Relaxed structures from a DFT study of an adlayer of MeCp on Rh(100)

They can include metastable forms and reference structures, such as a clean host or a free molecule. Learned potentials proposed many of the starting structures, and made any amorphous part.

A slab (C18H21Rh80), relaxed in rev-vdW-DF2 with the first 48 atoms held:
119
Lattice="10.7803 0 0 0 10.7803 0 0 0 27.5" pbc="T T F"
Rh 0 0 6
Rh 2.695 0 6
Rh 5.39 0 6
Rh 8.085 0 6
Rh 0 2.695 6
Rh 2.695 2.695 6
Rh 5.39 2.695 6
Rh 8.085 2.695 6
Rh 0 5.39 6
Rh 2.695 5.39 6
Rh 5.39 5.39 6
Rh 8.085 5.39 6
Rh 0 8.085 6
Rh 2.695 8.085 6
Rh 5.39 8.085 6
Rh 8.085 8.085 6
Rh 1.347 1.347 7.906
Rh 4.043 1.347 7.906
Rh 6.738 1.347 7.906
Rh 9.433 1.347 7.906
Rh 1.347 4.043 7.906
Rh 4.043 4.043 7.906
Rh 6.738 4.043 7.906
Rh 9.433 4.043 7.906
Rh 1.347 6.738 7.906
Rh 4.043 6.738 7.906
Rh 6.738 6.738 7.906
Rh 9.433 6.738 7.906
Rh 1.347 9.433 7.906
Rh 4.043 9.433 7.906
Rh 6.738 9.433 7.906
Rh 9.433 9.433 7.906
Rh 0 0 9.811
Rh 2.695 0 9.811
Rh 5.39 0 9.811
Rh 8.085 0 9.811
Rh 0 2.695 9.811
Rh 2.695 2.695 9.811
Rh 5.39 2.695 9.811
Rh 8.085 2.695 9.811
Rh 0 5.39 9.811
Rh 2.695 5.39 9.811
Rh 5.39 5.39 9.811
Rh 8.085 5.39 9.811
Rh 0 8.085 9.811
Rh 2.695 8.085 9.811
Rh 5.39 8.085 9.811
Rh 8.085 8.085 9.811
Rh 9.419 1.34 11.719
Rh 1.346 1.35 11.727
Rh 4.052 1.359 11.722
Rh 1.355 4.049 11.745
Rh 6.723 4.027 11.747
Rh 9.428 4.04 11.738
Rh 1.357 6.728 11.716
Rh 4.037 6.736 11.736
Rh 6.735 6.737 11.716
Rh 9.433 6.734 11.726
Rh 1.343 9.428 11.733
Rh 4.05 9.431 11.734
Rh 9.43 9.433 11.743
Rh 6.754 9.453 11.742
Rh 6.737 1.348 11.752
Rh 4.029 4.061 11.758
Rh 5.416 5.408 13.543
Rh 8.07 5.402 13.543
Rh 5.413 8.085 13.539
Rh 8.069 8.063 13.543
Rh 0.013 0.009 13.593
Rh 2.707 0.009 13.556
Rh 2.674 2.684 13.597
Rh 5.391 2.71 13.645
Rh 8.111 2.698 13.613
Rh 10.761 2.677 13.566
Rh 0 5.405 13.587
Rh 0.013 8.049 13.581
Rh 2.686 8.087 13.582
Rh 5.36 10.773 13.613
Rh 2.725 5.405 13.711
Rh 8.081 10.758 13.653
C 0.596 7.487 15.545
C 4.68 0.353 15.613
C 3.2 0.473 15.552
C 10.594 0.739 15.591
C 8.251 0.922 15.629
C 5.193 1.74 15.609
C 2.847 1.902 15.582
C 10.253 2.177 15.555
C 8.773 2.307 15.617
C 4.082 2.658 15.605
C 0.406 6.02 15.583
C 2.056 7.737 15.585
C 9.35 10.773 15.627
C 1.738 5.411 15.698
C 2.741 6.444 15.741
H 4.151 3.673 15.981
H 4.849 6.915 15.977
H 9.269 9.752 15.999
H 0.703 0.374 16.105
H 7.321 0.667 16.123
H 6.115 2.006 16.112
H 1.952 2.249 16.098
H 0.058 2.895 16.145
H 1.883 4.421 16.134
H 10.336 5.602 16.132
H 10.708 8.123 16.142
H 2.435 8.602 16.136
H 2.611 10.543 16.145
H 7.155 3.577 16.403
H 8.744 4.331 16.359
H 4.665 9.138 16.413
H 6.286 9.827 16.369
C 8.226 3.378 16.54
C 4.041 6.368 16.496
C 5.229 10.071 16.544
H 4.389 5.339 16.645
H 3.913 6.821 17.497
H 8.397 3.091 17.596
H 5.113 10.395 17.597

A slab (C18H21Rh80), relaxed in rev-vdW-DF2 with the first 48 atoms held:
119
Lattice="10.7803 0 0 0 10.7803 0 0 0 27.5" pbc="T T F"
Rh 0 0 6
Rh 2.695 0 6
Rh 5.39 0 6
Rh 8.085 0 6
Rh 0 2.695 6
Rh 2.695 2.695 6
Rh 5.39 2.695 6
Rh 8.085 2.695 6
Rh 0 5.39 6
Rh 2.695 5.39 6
Rh 5.39 5.39 6
Rh 8.085 5.39 6
Rh 0 8.085 6
Rh 2.695 8.085 6
Rh 5.39 8.085 6
Rh 8.085 8.085 6
Rh 1.347 1.347 7.906
Rh 4.043 1.347 7.906
Rh 6.738 1.347 7.906
Rh 9.433 1.347 7.906
Rh 1.347 4.043 7.906
Rh 4.043 4.043 7.906
Rh 6.738 4.043 7.906
Rh 9.433 4.043 7.906
Rh 1.347 6.738 7.906
Rh 4.043 6.738 7.906
Rh 6.738 6.738 7.906
Rh 9.433 6.738 7.906
Rh 1.347 9.433 7.906
Rh 4.043 9.433 7.906
Rh 6.738 9.433 7.906
Rh 9.433 9.433 7.906
Rh 0 0 9.811
Rh 2.695 0 9.811
Rh 5.39 0 9.811
Rh 8.085 0 9.811
Rh 0 2.695 9.811
Rh 2.695 2.695 9.811
Rh 5.39 2.695 9.811
Rh 8.085 2.695 9.811
Rh 0 5.39 9.811
Rh 2.695 5.39 9.811
Rh 5.39 5.39 9.811
Rh 8.085 5.39 9.811
Rh 0 8.085 9.811
Rh 2.695 8.085 9.811
Rh 5.39 8.085 9.811
Rh 8.085 8.085 9.811
Rh 6.729 1.333 11.718
Rh 9.43 1.339 11.732
Rh 1.352 1.352 11.734
Rh 1.346 4.047 11.719
Rh 4.031 4.036 11.747
Rh 6.737 4.039 11.726
Rh 9.437 4.049 11.734
Rh 1.351 6.739 11.731
Rh 4.041 6.745 11.737
Rh 6.746 6.745 11.72
Rh 9.445 6.732 11.747
Rh 1.351 9.434 11.716
Rh 4.063 9.448 11.745
Rh 6.74 9.427 11.75
Rh 9.418 9.419 11.744
Rh 4.039 1.353 11.753
Rh 0.022 8.112 13.54
Rh 2.691 8.112 13.545
Rh 0.016 10.767 13.541
Rh 8.105 0.014 13.612
Rh 0.013 2.696 13.574
Rh 2.654 2.714 13.65
Rh 5.404 2.701 13.596
Rh 8.079 2.674 13.559
Rh 2.687 5.389 13.59
Rh 5.398 5.399 13.557
Rh 8.07 5.367 13.596
Rh 5.391 8.048 13.613
Rh 8.1 8.08 13.647
Rh 2.679 10.769 13.55
Rh 5.373 10.77 13.636
Rh 10.776 5.416 13.651
C 6.485 0.114 15.597
C 7.839 0.685 15.621
C 5.509 1.168 15.589
C 7.657 2.157 15.558
C 6.206 2.446 15.57
C 0.546 3.163 15.562
C 2.026 3.322 15.623
C 10.73 4.5 15.646
C 2.288 4.791 15.587
C 7.3 5.501 15.59
C 5.879 5.888 15.552
C 8.091 6.711 15.621
C 5.797 7.373 15.612
C 7.204 7.846 15.624
C 1 5.481 15.66
H 4.509 1.034 15.988
H 0.899 6.502 16.033
H 9.114 6.765 15.988
H 0.103 2.341 16.138
H 8.35 2.772 16.146
H 5.811 3.315 16.1
H 7.619 4.589 16.092
H 9.737 4.662 16.062
H 5.152 5.315 16.139
H 6.251 9.944 16.055
H 9.905 0.588 16.245
H 3.143 5.181 16.15
H 7.502 8.745 16.151
H 3.773 7.451 16.355
H 4.57 9.022 16.408
H 9.063 9.834 16.422
C 8.935 0.14 16.51
C 4.74 7.945 16.539
H 2.549 1.456 16.615
C 2.699 2.542 16.732
H 3.773 2.756 16.795
H 8.722 0.384 17.569
H 5.024 7.763 17.594
H 2.248 2.837 17.699

A slab (C18H21Rh80), relaxed in rev-vdW-DF2 with the first 48 atoms held:
119
Lattice="10.7803 0 0 0 10.7803 0 0 0 27.5" pbc="T T F"
Rh 0 0 6
Rh 2.695 0 6
Rh 5.39 0 6
Rh 8.085 0 6
Rh 0 2.695 6
Rh 2.695 2.695 6
Rh 5.39 2.695 6
Rh 8.085 2.695 6
Rh 0 5.39 6
Rh 2.695 5.39 6
Rh 5.39 5.39 6
Rh 8.085 5.39 6
Rh 0 8.085 6
Rh 2.695 8.085 6
Rh 5.39 8.085 6
Rh 8.085 8.085 6
Rh 1.347 1.347 7.906
Rh 4.043 1.347 7.906
Rh 6.738 1.347 7.906
Rh 9.433 1.347 7.906
Rh 1.347 4.043 7.906
Rh 4.043 4.043 7.906
Rh 6.738 4.043 7.906
Rh 9.433 4.043 7.906
Rh 1.347 6.738 7.906
Rh 4.043 6.738 7.906
Rh 6.738 6.738 7.906
Rh 9.433 6.738 7.906
Rh 1.347 9.433 7.906
Rh 4.043 9.433 7.906
Rh 6.738 9.433 7.906
Rh 9.433 9.433 7.906
Rh 0 0 9.811
Rh 2.695 0 9.811
Rh 5.39 0 9.811
Rh 8.085 0 9.811
Rh 0 2.695 9.811
Rh 2.695 2.695 9.811
Rh 5.39 2.695 9.811
Rh 8.085 2.695 9.811
Rh 0 5.39 9.811
Rh 2.695 5.39 9.811
Rh 5.39 5.39 9.811
Rh 8.085 5.39 9.811
Rh 0 8.085 9.811
Rh 2.695 8.085 9.811
Rh 5.39 8.085 9.811
Rh 8.085 8.085 9.811
Rh 4.05 1.34 11.719
Rh 9.441 1.347 11.724
Rh 6.742 1.353 11.735
Rh 6.733 4.049 11.726
Rh 9.434 4.044 11.728
Rh 4.024 4.055 11.749
Rh 1.352 6.722 11.713
Rh 4.033 6.736 11.737
Rh 6.73 6.748 11.715
Rh 9.429 6.739 11.72
Rh 1.347 9.433 11.748
Rh 4.044 9.431 11.742
Rh 9.433 9.441 11.745
Rh 6.729 9.456 11.745
Rh 1.343 1.335 11.751
Rh 1.339 4.026 11.751
Rh 5.408 5.4 13.544
Rh 8.063 5.416 13.534
Rh 5.407 8.072 13.544
Rh 8.069 8.083 13.545
Rh 2.716 0.002 13.59
Rh 8.116 0.023 13.6
Rh 2.729 2.65 13.589
Rh 5.38 2.703 13.575
Rh 8.091 2.71 13.569
Rh 10.76 5.407 13.563
Rh 0.01 8.058 13.571
Rh 2.676 8.056 13.587
Rh 0.016 2.699 13.651
Rh 2.714 5.375 13.696
Rh 5.404 10.751 13.682
Rh 10.758 10.772 13.654
C 8.671 0.686 15.548
C 3.328 2.04 15.544
C 0.602 7.436 15.516
C 3.183 0.557 15.588
C 10.757 1.809 15.64
C 8.425 2.148 15.575
C 4.774 2.34 15.57
C 9.722 2.804 15.634
C 0.279 6.006 15.564
C 2.074 7.57 15.577
C 10.139 0.469 15.662
C 5.469 1.066 15.66
C 1.54 5.28 15.666
C 2.641 6.21 15.729
C 4.535 10.76 15.717
H 4.581 8.59 15.88
H 9.836 3.813 16.018
H 1.596 4.263 16.048
H 4.801 6.315 16.021
H 8.047 0.011 16.15
H 6.459 0.973 16.079
H 0.943 1.966 16.113
H 7.575 2.591 16.1
H 5.154 3.222 16.096
H 10.152 5.684 16.087
H 10.752 8.121 16.079
H 2.359 0.12 16.161
H 2.681 2.654 16.182
H 2.498 8.395 16.159
C 3.891 5.938 16.523
C 4.864 9.491 16.454
H 5.945 9.423 16.642
H 4.02 4.86 16.687
H 0.787 9.956 16.737
C 10.542 10.343 16.806
H 9.85 9.494 16.889
H 4.336 9.454 17.426
H 3.826 6.428 17.513
H 10.464 0.135 17.751

A slab (C18H21Rh80), relaxed in rev-vdW-DF2 with the first 48 atoms held:
119
Lattice="10.7803 0 0 0 10.7803 0 0 0 27.5" pbc="T T F"
Rh 0 0 6
Rh 2.695 0 6
Rh 5.39 0 6
Rh 8.085 0 6
Rh 0 2.695 6
Rh 2.695 2.695 6
Rh 5.39 2.695 6
Rh 8.085 2.695 6
Rh 0 5.39 6
Rh 2.695 5.39 6
Rh 5.39 5.39 6
Rh 8.085 5.39 6
Rh 0 8.085 6
Rh 2.695 8.085 6
Rh 5.39 8.085 6
Rh 8.085 8.085 6
Rh 1.347 1.347 7.906
Rh 4.043 1.347 7.906
Rh 6.738 1.347 7.906
Rh 9.433 1.347 7.906
Rh 1.347 4.043 7.906
Rh 4.043 4.043 7.906
Rh 6.738 4.043 7.906
Rh 9.433 4.043 7.906
Rh 1.347 6.738 7.906
Rh 4.043 6.738 7.906
Rh 6.738 6.738 7.906
Rh 9.433 6.738 7.906
Rh 1.347 9.433 7.906
Rh 4.043 9.433 7.906
Rh 6.738 9.433 7.906
Rh 9.433 9.433 7.906
Rh 0 0 9.811
Rh 2.695 0 9.811
Rh 5.39 0 9.811
Rh 8.085 0 9.811
Rh 0 2.695 9.811
Rh 2.695 2.695 9.811
Rh 5.39 2.695 9.811
Rh 8.085 2.695 9.811
Rh 0 5.39 9.811
Rh 2.695 5.39 9.811
Rh 5.39 5.39 9.811
Rh 8.085 5.39 9.811
Rh 0 8.085 9.811
Rh 2.695 8.085 9.811
Rh 5.39 8.085 9.811
Rh 8.085 8.085 9.811
Rh 1.341 1.341 11.748
Rh 4.031 1.332 11.745
Rh 9.436 1.349 11.746
Rh 6.72 1.359 11.743
Rh 1.337 4.042 11.74
Rh 4.056 4.031 11.717
Rh 6.735 4.038 11.739
Rh 9.431 4.054 11.726
Rh 1.343 6.736 11.743
Rh 4.051 6.736 11.734
Rh 6.748 6.722 11.732
Rh 9.446 6.737 11.748
Rh 1.348 9.442 11.716
Rh 4.038 9.433 11.73
Rh 6.736 9.434 11.714
Rh 9.438 9.44 11.729
Rh 5.411 8.087 13.543
Rh 8.066 8.108 13.533
Rh 5.409 10.751 13.541
Rh 8.064 10.772 13.543
Rh 2.685 2.708 13.565
Rh 8.106 2.699 13.583
Rh 10.757 2.734 13.604
Rh 2.724 5.364 13.556
Rh 5.371 5.38 13.604
Rh 8.07 5.422 13.613
Rh 0.013 8.115 13.58
Rh 2.688 8.088 13.58
Rh 2.713 10.765 13.645
Rh 10.756 10.766 13.63
Rh 5.399 2.659 13.669
Rh 0.042 5.393 13.684
C 3.321 4.805 15.508
C 1.498 0.021 15.644
C 4.178 2.612 15.644
C 8.741 3.169 15.557
C 10.214 3.318 15.585
C 2.948 3.379 15.554
C 8.178 4.522 15.572
C 4.798 4.916 15.614
C 9.246 5.484 15.562
C 2.061 8.509 15.57
C 0.583 8.625 15.556
C 2.603 9.873 15.639
C 0.233 10.063 15.645
C 5.292 3.514 15.675
C 10.522 4.774 15.717
H 1.571 1.036 16.03
H 4.223 1.585 16.005
H 7.232 4.75 16.035
H 9.12 6.493 15.96
H 8.264 2.357 16.12
H 2.038 3.05 16.055
H 2.741 5.54 16.068
H 2.541 7.701 16.133
H 10.762 7.923 16.147
H 3.58 10.081 16.083
H 0.007 2.617 16.207
H 6.213 3.221 16.172
H 8.925 9.96 16.198
H 6.328 6.306 16.421
H 4.685 6.925 16.378
H 9.672 0.768 16.495
C 9.851 10.467 16.518
C 5.279 6.014 16.551
C 0.533 5.216 16.933
H 0.899 6.248 16.858
H 1.374 4.558 17.168
H 5.132 5.704 17.604
H 10.054 10.178 17.568
H 10.631 5.176 17.803

A slab (C24H28Rh80), relaxed in rev-vdW-DF2 with the first 48 atoms held:
132
Lattice="10.7803 0 0 0 10.7803 0 0 0 27.5" pbc="T T F"
Rh 0 0 6
Rh 2.695 0 6
Rh 5.39 0 6
Rh 8.085 0 6
Rh 0 2.695 6
Rh 2.695 2.695 6
Rh 5.39 2.695 6
Rh 8.085 2.695 6
Rh 0 5.39 6
Rh 2.695 5.39 6
Rh 5.39 5.39 6
Rh 8.085 5.39 6
Rh 0 8.085 6
Rh 2.695 8.085 6
Rh 5.39 8.085 6
Rh 8.085 8.085 6
Rh 1.347 1.347 7.906
Rh 4.043 1.347 7.906
Rh 6.738 1.347 7.906
Rh 9.433 1.347 7.906
Rh 1.347 4.043 7.906
Rh 4.043 4.043 7.906
Rh 6.738 4.043 7.906
Rh 9.433 4.043 7.906
Rh 1.347 6.738 7.906
Rh 4.043 6.738 7.906
Rh 6.738 6.738 7.906
Rh 9.433 6.738 7.906
Rh 1.347 9.433 7.906
Rh 4.043 9.433 7.906
Rh 6.738 9.433 7.906
Rh 9.433 9.433 7.906
Rh 0 0 9.811
Rh 2.695 0 9.811
Rh 5.39 0 9.811
Rh 8.085 0 9.811
Rh 0 2.695 9.811
Rh 2.695 2.695 9.811
Rh 5.39 2.695 9.811
Rh 8.085 2.695 9.811
Rh 0 5.39 9.811
Rh 2.695 5.39 9.811
Rh 5.39 5.39 9.811
Rh 8.085 5.39 9.811
Rh 0 8.085 9.811
Rh 2.695 8.085 9.811
Rh 5.39 8.085 9.811
Rh 8.085 8.085 9.811
Rh 4.049 1.337 11.737
Rh 6.714 1.33 11.746
Rh 1.335 1.353 11.736
Rh 9.444 1.352 11.713
Rh 4.039 4.048 11.717
Rh 6.725 4.045 11.735
Rh 9.44 4.034 11.742
Rh 1.347 6.72 11.745
Rh 4.061 6.723 11.739
Rh 6.727 6.734 11.736
Rh 9.439 6.743 11.717
Rh 1.338 9.431 11.732
Rh 4.062 9.437 11.712
Rh 6.738 9.423 11.746
Rh 9.451 9.424 11.737
Rh 1.32 4.027 11.752
Rh 8.114 0.026 13.531
Rh 2.708 2.701 13.534
Rh 8.09 5.402 13.544
Rh 2.714 8.105 13.524
Rh 10.771 0.021 13.586
Rh 5.369 2.714 13.575
Rh 8.08 2.679 13.554
Rh 2.68 5.401 13.633
Rh 10.747 5.411 13.589
Rh 5.37 8.094 13.584
Rh 8.076 8.101 13.616
Rh 2.694 10.765 13.555
Rh 5.409 5.367 13.684
Rh 0.028 8.064 13.669
Rh 0.03 2.689 13.795
Rh 5.433 10.761 13.777
C 8.678 0.578 15.475
C 8.344 2.013 15.532
C 3.303 3.057 15.511
C 4.764 3.249 15.528
C 8.675 5.79 15.526
C 10.142 5.962 15.544
C 3.268 8.612 15.48
C 2.925 10.041 15.52
C 10.147 0.447 15.567
C 2.675 4.372 15.579
C 3.708 5.368 15.618
C 8.076 7.12 15.572
C 9.127 8.098 15.592
C 4.738 8.497 15.564
C 9.605 2.731 15.678
C 5.021 4.704 15.695
C 10.425 7.415 15.68
C 4.176 10.778 15.65
C 10.687 1.793 15.836
C 5.27 9.853 15.802
H 2.852 2.208 16.01
H 7.439 2.35 16.048
H 1.671 4.521 15.965
H 7.078 7.304 15.953
H 2.646 7.91 16.028
H 9.005 9.078 16.039
H 2.008 10.375 16.009
H 8.052 10.657 16.015
H 4.221 0.973 16.119
H 5.377 2.569 16.137
H 8.21 4.958 16.051
H 3.566 6.334 16.089
H 5.156 7.671 16.149
H 10.564 10.39 16.137
H 9.651 3.705 16.151
H 10.736 5.295 16.182
C 5.839 5.026 16.929
C 0.495 7.773 16.88
H 0.871 8.804 16.878
C 0.804 1.94 17.039
H 6.742 4.406 16.998
H 6.127 6.078 17.031
H 1.343 7.083 16.992
H 7.062 9.373 16.968
C 6.184 10.033 16.986
H 6.506 0.295 17.124
H 1.647 1.237 17.052
H 1.185 2.958 17.186
H 5.219 4.775 17.812
H 10.651 7.652 17.786
H 0.187 1.695 17.924
H 5.605 9.754 17.888

A slab (C24H28Rh80), relaxed in rev-vdW-DF2 with the first 48 atoms held:
132
Lattice="10.7803 0 0 0 10.7803 0 0 0 27.5" pbc="T T F"
Rh 0 0 6
Rh 2.695 0 6
Rh 5.39 0 6
Rh 8.085 0 6
Rh 0 2.695 6
Rh 2.695 2.695 6
Rh 5.39 2.695 6
Rh 8.085 2.695 6
Rh 0 5.39 6
Rh 2.695 5.39 6
Rh 5.39 5.39 6
Rh 8.085 5.39 6
Rh 0 8.085 6
Rh 2.695 8.085 6
Rh 5.39 8.085 6
Rh 8.085 8.085 6
Rh 1.347 1.347 7.906
Rh 4.043 1.347 7.906
Rh 6.738 1.347 7.906
Rh 9.433 1.347 7.906
Rh 1.347 4.043 7.906
Rh 4.043 4.043 7.906
Rh 6.738 4.043 7.906
Rh 9.433 4.043 7.906
Rh 1.347 6.738 7.906
Rh 4.043 6.738 7.906
Rh 6.738 6.738 7.906
Rh 9.433 6.738 7.906
Rh 1.347 9.433 7.906
Rh 4.043 9.433 7.906
Rh 6.738 9.433 7.906
Rh 9.433 9.433 7.906
Rh 0 0 9.811
Rh 2.695 0 9.811
Rh 5.39 0 9.811
Rh 8.085 0 9.811
Rh 0 2.695 9.811
Rh 2.695 2.695 9.811
Rh 5.39 2.695 9.811
Rh 8.085 2.695 9.811
Rh 0 5.39 9.811
Rh 2.695 5.39 9.811
Rh 5.39 5.39 9.811
Rh 8.085 5.39 9.811
Rh 0 8.085 9.811
Rh 2.695 8.085 9.811
Rh 5.39 8.085 9.811
Rh 8.085 8.085 9.811
Rh 1.337 1.349 11.744
Rh 4.044 1.325 11.742
Rh 6.724 1.345 11.74
Rh 9.443 1.351 11.741
Rh 1.333 4.048 11.733
Rh 4.048 4.038 11.712
Rh 6.725 4.042 11.738
Rh 9.432 4.059 11.718
Rh 1.337 6.741 11.741
Rh 4.056 6.735 11.74
Rh 6.736 6.715 11.742
Rh 9.444 6.739 11.744
Rh 1.348 9.449 11.718
Rh 4.055 9.432 11.738
Rh 6.732 9.428 11.713
Rh 9.447 9.439 11.733
Rh 2.711 5.374 13.55
Rh 2.712 0.006 13.604
Rh 2.672 2.7 13.564
Rh 5.391 2.691 13.604
Rh 8.1 2.698 13.561
Rh 10.751 2.735 13.597
Rh 8.069 5.397 13.604
Rh 0.029 8.125 13.597
Rh 2.681 8.088 13.56
Rh 5.389 8.081 13.604
Rh 8.108 8.09 13.564
Rh 8.069 10.765 13.55
Rh 10.753 0.003 13.682
Rh 0.027 5.392 13.682
Rh 5.357 5.37 13.669
Rh 5.423 10.761 13.669
C 3.245 4.839 15.51
C 2.046 8.473 15.549
C 7.534 10.232 15.51
C 1.651 0.025 15.568
C 3.924 2.585 15.568
C 8.733 3.086 15.55
C 10.196 3.3 15.579
C 2.774 3.449 15.552
C 5.124 3.389 15.598
C 8.109 4.406 15.559
C 9.132 5.416 15.567
C 6.858 7.977 15.568
C 0.584 8.69 15.578
C 5.656 8.778 15.598
C 8.006 8.842 15.552
C 2.672 9.792 15.559
C 4.728 4.823 15.665
C 10.443 4.768 15.709
C 0.339 10.158 15.707
C 6.05 10.213 15.664
H 3.895 1.548 15.874
H 6.888 6.94 15.875
H 1.804 1.013 16.002
H 1.828 3.162 15.998
H 7.12 4.573 15.951
H 8.98 6.405 15.999
H 8.953 8.557 15.998
H 3.662 9.957 15.95
H 8.063 0.22 16.078
H 8.288 2.253 16.106
H 6.005 3.034 16.136
H 2.713 5.607 16.077
H 2.49 7.639 16.103
H 4.777 8.422 16.137
H 0.018 2.623 16.197
H 10.763 8.014 16.198
H 10.041 0.914 16.843
H 0.746 6.302 16.841
C 5.641 0.186 16.924
H 6.015 1.218 16.92
C 0.427 5.255 16.929
C 5.138 5.576 16.925
H 4.763 6.608 16.92
C 10.356 10.646 16.927
H 4.563 0.215 17.135
H 6.215 5.605 17.135
H 1.299 4.645 17.178
H 9.481 10.038 17.172
H 4.668 5.063 17.786
H 10.522 5.195 17.796
H 6.111 10.453 17.785
H 0.258 10.58 17.796

A slab (C24H28Rh80), relaxed in rev-vdW-DF2 with the first 48 atoms held:
132
Lattice="10.7803 0 0 0 10.7803 0 0 0 27.5" pbc="T T F"
Rh 0 0 6
Rh 2.695 0 6
Rh 5.39 0 6
Rh 8.085 0 6
Rh 0 2.695 6
Rh 2.695 2.695 6
Rh 5.39 2.695 6
Rh 8.085 2.695 6
Rh 0 5.39 6
Rh 2.695 5.39 6
Rh 5.39 5.39 6
Rh 8.085 5.39 6
Rh 0 8.085 6
Rh 2.695 8.085 6
Rh 5.39 8.085 6
Rh 8.085 8.085 6
Rh 1.347 1.347 7.906
Rh 4.043 1.347 7.906
Rh 6.738 1.347 7.906
Rh 9.433 1.347 7.906
Rh 1.347 4.043 7.906
Rh 4.043 4.043 7.906
Rh 6.738 4.043 7.906
Rh 9.433 4.043 7.906
Rh 1.347 6.738 7.906
Rh 4.043 6.738 7.906
Rh 6.738 6.738 7.906
Rh 9.433 6.738 7.906
Rh 1.347 9.433 7.906
Rh 4.043 9.433 7.906
Rh 6.738 9.433 7.906
Rh 9.433 9.433 7.906
Rh 0 0 9.811
Rh 2.695 0 9.811
Rh 5.39 0 9.811
Rh 8.085 0 9.811
Rh 0 2.695 9.811
Rh 2.695 2.695 9.811
Rh 5.39 2.695 9.811
Rh 8.085 2.695 9.811
Rh 0 5.39 9.811
Rh 2.695 5.39 9.811
Rh 5.39 5.39 9.811
Rh 8.085 5.39 9.811
Rh 0 8.085 9.811
Rh 2.695 8.085 9.811
Rh 5.39 8.085 9.811
Rh 8.085 8.085 9.811
Rh 6.733 1.343 11.718
Rh 1.36 1.357 11.739
Rh 4.03 1.353 11.743
Rh 9.428 1.359 11.738
Rh 1.347 4.035 11.72
Rh 6.723 4.054 11.739
Rh 9.413 4.051 11.734
Rh 1.364 6.737 11.742
Rh 6.731 6.732 11.714
Rh 9.437 6.731 11.715
Rh 1.377 9.425 11.71
Rh 6.746 9.443 11.732
Rh 9.431 9.438 11.717
Rh 4.032 4.049 11.753
Rh 4.026 6.755 11.776
Rh 4.05 9.438 11.756
Rh 0.014 5.388 13.549
Rh 0.024 8.093 13.533
Rh 8.097 8.088 13.53
Rh 0.014 10.745 13.524
Rh 5.383 2.701 13.561
Rh 8.046 2.678 13.569
Rh 10.755 2.673 13.627
Rh 2.67 5.35 13.605
Rh 8.091 5.383 13.646
Rh 5.442 8.067 13.574
Rh 2.671 10.763 13.584
Rh 5.385 10.768 13.622
Rh 8.115 0.023 13.66
Rh 2.669 2.701 13.673
Rh 5.387 5.422 13.652
Rh 2.752 8.085 13.804
C 7.504 2.143 15.537
C 6.051 2.393 15.535
C 2.019 4.701 15.529
C 6.153 7.536 15.499
C 7.608 7.765 15.537
C 0.339 8.611 15.535
C 0.491 10.079 15.459
C 1.93 10.383 15.538
C 6.38 0.063 15.581
C 5.38 1.1 15.567
C 0.692 2.737 15.645
C 10.591 3.869 15.602
C 0.598 5.086 15.55
C 7.242 5.441 15.647
C 5.91 6.074 15.638
C 8.248 6.46 15.62
C 7.716 0.678 15.668
C 2.094 3.216 15.687
C 1.688 8.059 15.721
C 2.631 9.132 15.847
H 4.367 0.979 15.934
H 9.557 3.863 15.93
H 5.645 3.264 16.046
H 9.256 6.326 15.999
H 6.219 9.877 16.046
H 10.571 10.704 16.007
H 2.236 0.51 16.057
H 0.417 1.8 16.128
H 7.392 4.485 16.14
H 2.716 5.279 16.137
H 0.278 5.981 16.084
H 5.509 8.185 16.091
H 10.272 8.185 16.085
H 8.03 8.628 16.053
H 8.139 2.765 16.178
H 1.859 7.111 16.224
H 4.062 6.292 16.735
C 4.999 5.727 16.791
H 4.45 9.846 16.839
C 8.526 0.305 16.895
C 2.866 2.776 16.921
H 3.941 2.961 16.86
H 4.751 4.664 16.858
H 8.86 10.04 16.932
H 9.402 0.959 17.013
C 3.61 9.159 16.987
H 2.724 1.716 17.172
H 3.992 8.169 17.251
H 5.5 6.009 17.738
H 7.89 0.475 17.785
H 2.481 3.349 17.787
H 3.057 9.53 17.871
